Simulation summary

Ag2CuMg (space group I4/mmm) by PBEsol => Debye temperature ΘD from the average sound velocity 272.0 K
BaCaRh2Ge2 (space group P4mm), neutral Ge-on-Rh antisite, 24-atom cell by optB88-vdW => mean density of states in a window of roughly ±0.4 eV centred on EF 0.612 states/eV per atom
C5Mo2Si2Ti (space group P3m1), substitutional Ga impurity at the Si site (site 1 of 2), 1 in 8 by MS-PBEl => mean density of states in a window of roughly ±0.4 eV centred on EF 0.465 states/eV per atom
actinium oxybromide (space group P4/nmm), (100) surface plane, 4.3 Å film by MACE-MPA-0 (machine-learned potential) => γ_surf 0.41 J/m2
Cu5In (space group P-62m), (10-10) surface plane, 7.9 Å film by HSE06 => mean density of states in a window of roughly ±0.2 eV centred on EF 0.289 states/eV per atom
ordered BaSn0.5Si0.5Ge (space group Pc) by PET-OMat-S (machine-learned potential) => mean atomic volume 30.1 Å³ per atom
ordered Al0.5Ga0.5Se (space group Cm) by PET-OMat-S+D3(BJ) (machine-learned potential) => compression modulus 31 GPa
In5La4Y (space group P4/mmm), (110) surface plane, 8.1 Å film by optB88-vdW (remark: doubtful: the cell's symmetry or starting geometry may have kept it from a lower structure) => workfunction 3.56 eV
YRhAu2 (space group I-4m2), neutral Rh-on-Au antisite (site 2 of 2), 32-atom cell by r2SCAN => mean density of states in a window of roughly ±0.4 eV centred on EF 0.503 states/eV per atom
Co2FeNi2 (space group R-3m) by r2SCAN => mean atomic volume 10.8 Å³ per atom
Y8SbAs3Te4 (space group R-3m), neutral Sb-on-As antisite, 32-atom cell, from the pure elements by r2SCAN => formation energy 1.05 eV
Cs4O4Rh (space group C2/m), (010) surface plane, 6.6 Å film by HISS => total magnetic moment per atom 0.33 Bohr magnetons per atom
In4GaTe4Se (space group Imm2), neutral In-on-Te antisite (site 2 of 4), 30-atom cell, from the pure elements by r2SCAN => formation energy 0.45 eV
4H-zinc monosulfide, substitutional Cr impurity at the Zn site (site 1 of 2), 1 in 16 by r2SCAN+rVV10 => energy of substitution 1.11 eV
MgSbSe2Br (space group C2/m), (100) surface, 13.0 Å film by SevenNet-0 (machine-learned potential) => γ_surf 0.07 J/m2
ordered Ga0.8Al0.2P0.6Sb0.4 (space group Cm), (010) surface plane, 8.1 Å film by HSEsol+SOC => calculated bandgap energy 1.50 eV
In2Rh2Sn, (10-10) thin film, about 8 Å thick (on the ordered crystal's own axes), with Al for the outermost In by HSEsol+SOC => calculated bandgap energy 0.00 eV
S4SnZr (space group C2/c), nanosheet, 1 layer by LDA => hole eff. mass (directional harmonic avg.) 0.402 mₑ
Ag2Al4Cu (space group R3m), substitutional Pb impurity at the Al site (next to 3 Ag, 6 Al and 3 Cu), 1 in 16 by SOGGA => mean density of states in a window of roughly ±0.4 eV centred on EF 0.341 states/eV per atom
Mn2Zn5, (001) thin film, about 10 Å thick ({11-23} on the underlying hexagonal axes), with Fe for the outermost Mn by r2SCAN => total magnetic moment per atom 0.97 Bohr magnetons per atom
BaCu2Ni (space group R3m) by r2SCAN => cell length a 4.196 Å, c lattice constant 16.14 Å
Ca2O8Ti3 (space group C2/m) by HISS => calculated direct gap Eg,dir 5.500 eV
CoHfNbSi2 (space group C2/m), (010) surface plane, 7.6 Å film by r2SCAN+rVV10 (remark: doubtful: it includes the strain energy of another functional's geometry) => γ_surf 2.89 J/m2
CuO7Rb4Si2 (space group P-1), neutral native O interstitial, 28-atom cell by HSE06 => calculated widest band gap in the vicinity of the Fermi level 3.733 eV, calculated energy gap between occupied and unoccupied states 3.733 eV, net spin magnetization integrated over the cell 2 μB, highest spin magnetic moment among all atomic sites 0.690 μB
A15 IrTi3, substitutional Sc impurity at the Ti site, 1 in 24 by r2SCAN (remark: doubtful: the average over energy may be far from the value at the Fermi level itself, and can even change the other way) => mean density of states in a window of roughly ±0.4 eV centred on EF 1.258 states/eV per atom
Au3Cu7 (space group C2/m), (100) surface, 19.9 Å film by r2SCAN => γ_surf 1.44 J/m2
AuS2Sb2 (space group P-1), substitutional Zn impurity at the Au site, 1 in 6 by rVV10 => cell length a 3.943 Å, length of lattice vector b 7.428 Å, c lattice constant 9.153 Å, average of the 6 shortest interatomic distances from the doping site 2.774 Å, relative variation of the volume per atom 0.189 %
NiAlO4 (space group Pmmm) by PBEsol => enthalpy of formation -1.50 eV atom⁻¹
Al2GaN6Sc3 (space group P-3m1), neutral Sc vacancy defect (site 2 of 2), 48-atom cell by LDA (remark: doubtful: the moment doesn't fit the electron count, so bands are partly filled on this k-mesh) => net spin magnetization integrated over the cell 1.449 μB, highest spin magnetic moment among all atomic sites 0.170 μB
CuGaHf (space group P-62m) by PBEsol => mean atomic volume 15.5 Å³ per atom
Cl5Fr2MoO (space group I4mm) by HSEsol => highest spin magnetic moment among all atomic sites 0.478 μB
Al4AsBiP2 (space group I-4) by B3PW91 => mean atomic volume 23.6 Å³ per atom